Computed values

When ordered Cd0.75Zn0.25Se (R3m) (lattice fixed to that of Cd3ZnS4) is calculated with r2SCAN, the mean distance to the nearest neighbour is 2.470 Å and the mean distance from the Se site to its 4 nearest neighbours is 2.497 Å.
We ran PBEsol on NiTiSi (Pnma) (lattice fixed to that of TiPtSi) and found that its mean distance to the nearest neighbour is 2.476 Å and its mean distance from the Ni site to its 12 nearest neighbours is 2.719 Å.
We ran r2SCAN on Ga2PBi (P-4m2) (lattice fixed to that of Ga2PSb) and found that its mean distance to the nearest neighbour is 2.456 Å and its mean distance from the Bi site to its 4 nearest neighbours is 2.629 Å.
We ran r2SCAN on Zn2MgSeTe2 (Imm2) (lattice fixed to that of CdZn2SeTe2) and found that its mean distance to the nearest neighbour is 2.564 Å and its mean distance from the Mg site to its 4 nearest neighbours is 2.711 Å.
We ran PBEsol on PdFeRe (P3m1) (lattice fixed to that of ReFeNi) and found that its mean distance to the nearest neighbour is 2.464 Å and its mean distance from the Pd site to its 12 nearest neighbours is 2.612 Å.
We ran PBEsol on ordered W0.5Mo0.5Ru (P4/mmm) and found that its mean distance to the nearest neighbour is 2.723 Å, its lattice constant a is 2.757 Å, its lattice constant c is 7.611 Å and its mean distance from the Ru site to its 12 nearest neighbours is 2.735 Å.
We ran r2SCAN+rVV10 on Si2S3 (R-3m) (lattice fixed to that of Ge2S3) and found that its mean distance to the nearest neighbour is 2.400 Å and its mean distance from the Si site to its 6 nearest neighbours is 2.447 Å.
When ZnCs4Sb2 (R-3m) (lattice fixed to that of Fr4ZnSb2) is calculated with HSE06, the mean distance to the nearest neighbour is 3.337 Å and the mean distance from the Cs site to its first shell of neighbours is 4.037 Å.
When GaAlLu6N2 (Fm-3m) (lattice fixed to that of Sc6AlGaN2) is calculated with r2SCAN, the mean distance to the nearest neighbour is 2.375 Å and the mean distance from the Lu site to its 2 nearest neighbours is 2.193 Å.
We ran r2SCAN on AuBaO2 (C2/m) and found that its mean distance to the nearest neighbour is 2.196 Å, its lattice constant a is 7.343 Å, its lattice constant b is 10.18 Å, its lattice constant c is 3.866 Å, its β of the conventional cell is 90.20 ° and its mean distance from the Ba site to its 6 nearest neighbours is 2.728 Å.
When Cd3S2Se (Cmc21) is calculated with PBEsol (remark: doubtful), the mean distance to the nearest neighbour is 2.540 Å, the lattice constant a is 12.55 Å and the lattice constant b is 7.243 Å.
We ran r2SCAN on SrCdO2 (R-3m) (on the lattice of SrCaO2) and found that its mean distance to the nearest neighbour is 2.468 Å and its mean distance from the Cd site to its 6 nearest neighbours is 2.445 Å.
We ran r2SCAN on In3Hg2CdSb3Se3 (Cm) (lattice fixed to that of CdHg2In3Sb3S3) and found that its mean distance to the nearest neighbour is 2.652 Å and its mean distance from the Se site to its 4 nearest neighbours is 2.695 Å.
We ran r2SCAN on GaAgRbF5 (Pmmm) (lattice fixed to that of RbKGaF5) and found that its mean distance to the nearest neighbour is 2.138 Å and its mean distance from the Ag site to its 10 nearest neighbours is 2.851 Å.
When HgNi2Sc3 (P4/mmm) (lattice fixed to that of Sc3Ni2Zn) is calculated with PBEsol, the mean distance to the nearest neighbour is 2.707 Å and the mean distance from the Hg site to its 14 nearest neighbours is 3.049 Å.
When ZnGaInO4 (R3m) (-3% biaxial strain parallel to (0001), zero out-of-plane strain) is calculated with r2SCAN, the mean distance to the nearest neighbour is 1.947 Å, the shortest distance from Zn to its first shell of neighbours is 1.933 Å and the longest distance from Zn to its first shell of neighbours is 1.952 Å.
When titanite-type CaGe2O5 (C2/c) (+2% biaxial strain parallel to (001), zero out-of-plane strain) is calculated with r2SCAN, the mean distance to the nearest neighbour is 1.851 Å, the shortest distance from Ca to its first shell of neighbours is 2.321 Å and the longest distance from Ca to its first shell of neighbours is 2.504 Å.
When BeSe (P-3m1) (lattice fixed to that of BeS) is calculated with r2SCAN+D3(BJ), the mean distance to the nearest neighbour is 2.150 Å and the mean distance from the Se site to its 4 nearest neighbours is 2.182 Å.
When Ag2Cs3Cl2Br3 (I4/mmm) ([110] axis strained by +2%, remaining dimensions unchanged) is calculated with r2SCAN, the mean distance to the nearest neighbour is 3.064 Å, the shortest distance from Br to its first shell of neighbours is 2.655 Å and the longest distance from Br to its first shell of neighbours is 3.994 Å.
When MoN (R3m) (lattice fixed to that of TiN) is calculated with r2SCAN, the mean distance to the nearest neighbour is 2.114 Å and the mean distance from the Mo site to its 6 nearest neighbours is 2.127 Å.
When LuC8 (P6/mmm) (lattice fixed to that of LaC8) is calculated with r2SCAN, the mean distance to the nearest neighbour is 1.580 Å and the mean distance from the Lu site to its 12 nearest neighbours is 2.769 Å.
We ran r2SCAN+rVV10 on Mo2NbSe2Te4 (P3m1) (-4.5% biaxial strain parallel to (0001), zero out-of-plane strain) and found that its mean distance to the nearest neighbour is 2.652 Å, its shortest distance from Se to its first shell of neighbours is 2.573 Å and its longest distance from Se to its first shell of neighbours is 2.575 Å.
We ran r2SCAN on ZnMg2N2 (I4/mmm) (-3.6% biaxial strain parallel to (100), zero out-of-plane strain) and found that its mean distance to the nearest neighbour is 1.900 Å, its shortest distance from N to its first shell of neighbours is 1.790 Å and its longest distance from N to its first shell of neighbours is 1.790 Å.
When VHfN2 (P-6) (lattice fixed to that of NbVN2) is calculated with PBEsol, the mean distance to the nearest neighbour is 2.093 Å and the mean distance from the Hf site to its 6 nearest neighbours is 2.186 Å.